DFT results

DFT-HSE06 gives a (10-10) film of Sc3RhNi2Sn3 (about 13 Å thick (on the ordered crystal's own axes), with Ti for the outermost Sc) a net magnetic moment of 0.1 μB/atom.